Simulation summary

1. film of cubic SrF<sub>2</sub> (111) on tetragonal ZrO<sub>2</sub> (101): r2SCAN+rVV10 with HSE06 band edges valence band offset (SrF<sub>2</sub> relative to ZrO<sub>2</sub>) -2.36 eV, conduction band offset (SrF<sub>2</sub> relative to ZrO<sub>2</sub>) 1.02 eV
2. film of rhombohedral MoS<sub>2</sub> (0001) on monoclinic SrAl<sub>4</sub>O<sub>7</sub> (110): r2SCAN+rVV10 with HSE06 band edges valence band offset (MoS<sub>2</sub> relative to SrAl<sub>4</sub>O<sub>7</sub>) 1.01 eV, conduction band offset (MoS<sub>2</sub> relative to SrAl<sub>4</sub>O<sub>7</sub>) -3.17 eV
3. film of tetragonal PrOCl (001) on cubic BaSnO<sub>3</sub> (100): r2SCAN+rVV10 with HSE06 band edges (remark: 4f levels left out) valence band offset (PrOCl relative to BaSnO<sub>3</sub>) -1.95 eV, conduction band offset (PrOCl relative to BaSnO<sub>3</sub>) 1.36 eV
4. R-3m NaHF2(11-20) on P42/mnm TiO2(100): r2SCAN+rVV10 with HSE06 band edges valence band offset (NaHF<sub>2</sub> relative to TiO<sub>2</sub>) -3.53 eV, conduction band offset (NaHF<sub>2</sub> relative to TiO<sub>2</sub>) 2.51 eV
5. film of trigonal BaMg<sub>2</sub>Bi<sub>2</sub> (0001) on cubic InP (111)A, lattice match 2: r2SCAN+rVV10 with HSE06 band edges valence band offset (BaMg<sub>2</sub>Bi<sub>2</sub> relative to InP) 0.862 eV, conduction band offset (BaMg<sub>2</sub>Bi<sub>2</sub> relative to InP) 0.0499 eV
6. film of hexagonal AlN (11-20) on rhombohedral NaN<sub>3</sub> (01-12): r2SCAN+rVV10 with HSE06 band edges valence band offset (AlN relative to NaN<sub>3</sub>) 1.49 eV, conduction band offset (AlN relative to NaN<sub>3</sub>) 1.90 eV
7. film of tetragonal Rb<sub>2</sub>HgO<sub>2</sub> (101) on orthorhombic YF<sub>3</sub> (111): r2SCAN+rVV10 with HSE06 band edges valence band offset (Rb<sub>2</sub>HgO<sub>2</sub> relative to YF<sub>3</sub>) 4.96 eV, conduction band offset (Rb<sub>2</sub>HgO<sub>2</sub> relative to YF<sub>3</sub>) -1.96 eV
8. film of rhombohedral GeSb<sub>2</sub>Te<sub>4</sub> (0001) on rhombohedral RbPrSe<sub>2</sub> (0001): r2SCAN+rVV10 with HSE06 band edges (remark: 4f levels left out) valence band offset (GeSb<sub>2</sub>Te<sub>4</sub> relative to RbPrSe<sub>2</sub>) -0.160 eV, conduction band offset (GeSb<sub>2</sub>Te<sub>4</sub> relative to RbPrSe<sub>2</sub>) -2.45 eV